amorphous In-Ga-Zn oxide (In:Ga:Zn = 1:3:6), O atom (neighbours Ga at 1.81 Å (which has 3 O), Ga at 2.07 Å (5 O), In at 2.16 Å (5 O), Zn at 2.34 Å (5 O); 3.1 Å from the defect) at an O vacancy (charge +1; the missing O was bonded to 2 Ga and 1 Zn; nearest metals Ga at 1.6 Å, Ga at 1.8 Å, Zn at 2.5 Å, Ga at 3.4 Å and Zn at 3.5 Å)
functional: DFT-r2SCAN
remark: not checked against measurements; a learned potential made the glass; this form is never the stable one in HSE06
¹⁷O Fermi contact term: -15.9 MHz
¹⁷O hyperfine principal value (smallest in magnitude): -2.0 MHz
principal value of A(¹⁷O) with the second-largest magnitude: -2.4 MHz
¹⁷O hyperfine principal value (largest in magnitude): -43.3 MHz

amorphous InGaZnO4 cooled from the melt at 270 K/ps, O atom (neighbours Ga at 1.82 Å (which has 4 O), Zn at 1.92 Å (4 O), In at 2.06 Å (6 O); 2.37 Å from the defect) at interstitial H (charge 0; as H on metal; nearest metals Zn at 1.7 Å, Ga at 2.4 Å, Zn at 2.5 Å, Ga at 2.8 Å and In at 3.0 Å)
functional: HSE06 on r2SCAN geometries
remark: a learned potential made the glass; the structure isn't a minimum in HSE06; this form is never the stable one in HSE06
¹⁷O Fermi contact term: -28.7 MHz
¹⁷O hyperfine principal value (smallest in magnitude): -2.5 MHz
principal value of A(¹⁷O) with the second-largest magnitude: -2.6 MHz
¹⁷O hyperfine principal value (largest in magnitude): -81.2 MHz

amorphous In-Ga-Zn-O (In:Ga:Zn = 1:1:2), O atom (neighbours Zn at 1.90 Å (which has 3 O), Zn at 2.01 Å (4 O), Zn at 2.05 Å (4 O), In at 2.26 Å (5 O); 2.4 Å from the defect) at an O vacancy (charge +1; the missing O was bonded to 1 In, 1 Ga and 2 Zn; nearest metals Zn at 1.8 Å, Zn at 2.1 Å, In at 2.1 Å, Ga at 2.4 Å and Zn at 3.5 Å)
functional: DFT-r2SCAN
remark: not checked against measurements; a learned potential made the glass; it may ionize in a larger cell; this form is never the stable one in HSE06
¹⁷O Fermi contact term: -75.0 MHz
¹⁷O hyperfine principal value (smallest in magnitude): -62.0 MHz
principal value of A(¹⁷O) with the second-largest magnitude: -62.0 MHz
¹⁷O hyperfine principal value (largest in magnitude): -101 MHz

amorphous In-Ga-Zn oxide (In:Ga:Zn = 2:3:1), O atom (neighbours Zn at 1.95 Å (which has 4 O), In at 2.11 Å (5 O), In at 2.15 Å (5 O), In at 2.22 Å (6 O); 3.22 Å from the defect) at an O vacancy (charge +1; the missing O was bonded to 2 In, 1 Ga and 1 Zn; nearest metals In at 1.9 Å, Zn at 2.2 Å, In at 2.4 Å, Ga at 2.6 Å and Ga at 3.7 Å)
functional: LAK on r2SCAN geometries
remark: not checked against measurements; a learned potential made the glass; it may ionize in a larger cell; this form is never the stable one in HSE06
¹⁷O Fermi contact term: -53.6 MHz
¹⁷O hyperfine principal value (smallest in magnitude): -45.1 MHz
principal value of A(¹⁷O) with the second-largest magnitude: -45.5 MHz
¹⁷O hyperfine principal value (largest in magnitude): -70.1 MHz

amorphous In-Ga-Zn oxide (In:Ga:Zn = 1:3:2), O atom (neighbours Ga at 1.79 Å (which has 4 O), Ga at 1.83 Å (3 O), Zn at 2.46 Å (5 O); 3.4 Å from the defect) at an O vacancy (charge +1; the missing O was bonded to 2 Ga and 1 Zn; nearest metals Ga at 1.8 Å, Ga at 1.9 Å, Zn at 2.7 Å, Ga at 3.5 Å and Zn at 3.6 Å)
functional: DFT-r2SCAN
remark: not checked against measurements; a learned potential made the glass; this form is never the stable one in HSE06
¹⁷O Fermi contact term: -19.7 MHz
¹⁷O hyperfine principal value (smallest in magnitude): -7.2 MHz
principal value of A(¹⁷O) with the second-largest magnitude: -7.6 MHz
¹⁷O hyperfine principal value (largest in magnitude): -44.3 MHz

gallium zinc oxide (amorphous, 5 Ga per 1 Zn), O atom (neighbours Ga at 1.88 Å (which has 4 O), Ga at 1.92 Å (3 O), Ga at 1.92 Å (5 O); 2.74 Å from the defect) at an O vacancy (charge +1; the missing O was bonded to 2 Ga and 1 Zn; nearest metals Ga at 1.6 Å, Zn at 2.0 Å, Ga at 2.5 Å, Ga at 2.8 Å and Ga at 3.2 Å)
functional: HSE06 on r2SCAN geometries
remark: not checked against measurements; a learned potential made the glass; this form is never the stable one in HSE06
¹⁷O Fermi contact term: -75.3 MHz
¹⁷O hyperfine principal value (smallest in magnitude): -64.4 MHz
principal value of A(¹⁷O) with the second-largest magnitude: -65.0 MHz
¹⁷O hyperfine principal value (largest in magnitude): -96.5 MHz

indium zinc oxide (amorphous, 1 In per 2 Zn), O atom (neighbours Zn at 1.91 Å (which has 4 O), Zn at 1.95 Å (3 O), Zn at 1.97 Å (4 O), Zn at 2.11 Å (4 O); 2.5 Å from the defect) at an O vacancy holding two H (charge +1; as two H on metals; the missing O was bonded to 1 In and 3 Zn; nearest metals Zn at 1.7 Å, In at 1.9 Å, Zn at 2.2 Å, Zn at 2.7 Å and In at 3.2 Å)
functional: HSE06 on r2SCAN geometries
remark: a learned potential made the glass; this form is never the stable one in HSE06
¹⁷O Fermi contact term: -23.4 MHz
¹⁷O hyperfine principal value (smallest in magnitude): -8.2 MHz
principal value of A(¹⁷O) with the second-largest magnitude: -8.5 MHz
¹⁷O hyperfine principal value (largest in magnitude): -53.5 MHz

gallium zinc oxide (amorphous, 1 Ga per 5 Zn), O atom (neighbours Zn at 1.94 Å (which has 4 O), Zn at 1.99 Å (4 O), Zn at 2.00 Å (4 O), Ga at 2.09 Å (5 O); 2.42 Å from the defect) at interstitial H (charge 0; as H on metal; nearest metals Zn at 1.7 Å, Zn at 1.7 Å, Zn at 2.4 Å, Ga at 3.0 Å and Ga at 3.3 Å)
functional: HSE06 on r2SCAN geometries
remark: a learned potential made the glass; this form is never the stable one in HSE06
¹⁷O Fermi contact term: -21.4 MHz
¹⁷O hyperfine principal value (smallest in magnitude): 0.0 MHz
principal value of A(¹⁷O) with the second-largest magnitude: -0.2 MHz
¹⁷O hyperfine principal value (largest in magnitude): -64.0 MHz

amorphous In-Ga-Zn oxide (In:Ga:Zn = 4:1:1), O atom (neighbours In at 2.11 Å (which has 4 O), In at 2.14 Å (5 O), In at 2.29 Å (6 O), In at 2.37 Å (6 O); 2.54 Å from the defect) at an O vacancy (charge +1; the missing O was bonded to 4 In; nearest metals In at 2.2 Å, In at 2.3 Å, In at 2.5 Å, In at 2.7 Å and Ga at 3.3 Å)
functional: DFT-r2SCAN
remark: not checked against measurements; a learned potential made the glass; it may ionize in a larger cell; this form is never the stable one in HSE06
¹⁷O Fermi contact term: -61.5 MHz
¹⁷O hyperfine principal value (smallest in magnitude): -52.0 MHz
principal value of A(¹⁷O) with the second-largest magnitude: -52.5 MHz
¹⁷O hyperfine principal value (largest in magnitude): -80.2 MHz

a-Ga2O3, O atom (neighbours Ga at 1.90 Å (which has 5 O), Ga at 1.91 Å (5 O), Ga at 1.92 Å (4 O), Ga at 2.35 Å (6 O); 2.89 Å from the defect) at an O vacancy (charge +1; the missing O was bonded to 3 Ga; nearest metals Ga at 1.7 Å, Ga at 1.9 Å, Ga at 2.0 Å, Ga at 3.1 Å and Ga at 3.4 Å)
functional: LAK on r2SCAN geometries
remark: not checked against measurements; a learned potential made the glass; this form is never the stable one in HSE06
¹⁷O Fermi contact term: -44.1 MHz
¹⁷O hyperfine principal value (smallest in magnitude): -34.2 MHz
principal value of A(¹⁷O) with the second-largest magnitude: -34.3 MHz
¹⁷O hyperfine principal value (largest in magnitude): -63.7 MHz

gallium zinc oxide (amorphous, 1 Ga per 1 Zn), O atom (neighbours Zn at 1.97 Å (which has 4 O), Ga at 1.99 Å (3 O), Ga at 2.01 Å (4 O), Zn at 2.11 Å (4 O); 4.8 Å from the defect) at an O vacancy holding one H (charge 0; as H on metal; the missing O was bonded to 2 Ga and 1 Zn; nearest metals Ga at 1.8 Å, Zn at 2.0 Å, Ga at 2.9 Å, Zn at 3.0 Å and Zn at 3.1 Å)
functional: LAK on r2SCAN geometries
remark: not checked against measurements; a learned potential made the glass; this form is never the stable one in HSE06
¹⁷O Fermi contact term: -73.3 MHz
¹⁷O hyperfine principal value (smallest in magnitude): -62.1 MHz
principal value of A(¹⁷O) with the second-largest magnitude: -62.6 MHz
¹⁷O hyperfine principal value (largest in magnitude): -95.1 MHz

amorphous In-Ga-Zn-O (In:Ga:Zn = 3:2:1), O atom (neighbours Ga at 1.85 Å (which has 4 O), Zn at 1.96 Å (4 O), In at 2.07 Å (4 O); 3.66 Å from the defect) at an O vacancy holding one H (charge 0; as H on metal; the missing O was bonded to 3 In; nearest metals In at 2.0 Å, In at 2.3 Å, In at 2.5 Å, In at 3.0 Å and In at 3.5 Å)
functional: HSE06 on r2SCAN geometries
remark: not checked against measurements; a learned potential made the glass; it may ionize in a larger cell; this form is never the stable one in HSE06
¹⁷O Fermi contact term: -67.1 MHz
¹⁷O hyperfine principal value (smallest in magnitude): -54.5 MHz
principal value of A(¹⁷O) with the second-largest magnitude: -54.6 MHz
¹⁷O hyperfine principal value (largest in magnitude): -92.1 MHz

indium gallium oxide (amorphous, 1 In per 5 Ga), O atom (neighbours Ga at 1.88 Å (which has 4 O), Ga at 1.98 Å (5 O), Ga at 2.10 Å (5 O), Ga at 2.23 Å (6 O); H at 2.25 Å; 2.25 Å from the defect) at interstitial H (charge 0; as H on metal; nearest metals Ga at 2.1 Å, Ga at 2.2 Å, Ga at 2.9 Å, Ga at 2.9 Å and In at 3.1 Å)
functional: LAK on r2SCAN geometries
remark: a learned potential made the glass; the structure isn't a minimum in HSE06; this form is never the stable one in HSE06
¹⁷O Fermi contact term: -34.0 MHz
¹⁷O hyperfine principal value (smallest in magnitude): -19.8 MHz
principal value of A(¹⁷O) with the second-largest magnitude: -20.2 MHz
¹⁷O hyperfine principal value (largest in magnitude): -62.0 MHz

amorphous In-Ga-Zn oxide (In:Ga:Zn = 2:1:3), O atom (neighbours Ga at 1.93 Å (which has 5 O), Zn at 1.97 Å (4 O), Zn at 2.05 Å (4 O); 2.64 Å from the defect) at interstitial H (charge 0; as H on metal; nearest metals Zn at 1.7 Å, Zn at 1.7 Å, Zn at 2.6 Å, Zn at 2.8 Å and Zn at 3.1 Å)
functional: DFT-r2SCAN
remark: a learned potential made the glass; this form is never the stable one in HSE06
¹⁷O Fermi contact term: -23.9 MHz
¹⁷O hyperfine principal value (smallest in magnitude): -3.5 MHz
principal value of A(¹⁷O) with the second-largest magnitude: -3.8 MHz
¹⁷O hyperfine principal value (largest in magnitude): -64.3 MHz

indium zinc oxide (amorphous, 1 In per 3 Zn), O atom (neighbours Zn at 1.92 Å (which has 3 O), Zn at 1.93 Å (4 O), Zn at 2.01 Å (4 O), In at 2.13 Å (6 O); 2.42 Å from the defect) with the most spin in its sphere at interstitial H (charge 0; as H on metal; nearest metals Zn at 1.6 Å, Zn at 1.7 Å, Zn at 2.8 Å, In at 2.9 Å and Zn at 3.4 Å)
functional: LAK on r2SCAN geometries
remark: a learned potential made the glass; the structure isn't a minimum in HSE06; this form is never the stable one in HSE06
¹⁷O Fermi contact term: -35.6 MHz
¹⁷O hyperfine principal value (smallest in magnitude): -9.2 MHz
principal value of A(¹⁷O) with the second-largest magnitude: -9.7 MHz
¹⁷O hyperfine principal value (largest in magnitude): -88.1 MHz